DFT results

- RuCoCu2 (P3m1), (11-20) surface plane, t_film = 3.9 Å: PBEsol density of states within about 0.2 eV of the Fermi level 1.090 states/eV per atom, spin polarisation near the Fermi level -20.52 %, largest spin moment on one atom 1.736 μB
- RbAgTiO3 (C2/c): PBEsol mean distance from Ag to its 5 nearest neighbours 2.544 Å
- C54 TiGe2 (Fddd), (100) surface, 4.9 Å film: r2SCAN density of states within about 0.2 eV of the Fermi level 0.494 states/eV per atom
- ordered Sn0.25Ge0.75 (P3m1), substitutional Al on the Ge site (Al(Ge)) (site 3 of 9), site fraction 1/27: PBEsol lattice constant a 4.149 Å, lattice constant c 20.68 Å, mean distance from the doped site to its 4 nearest neighbours 2.507 Å, change in volume per atom 0.062 %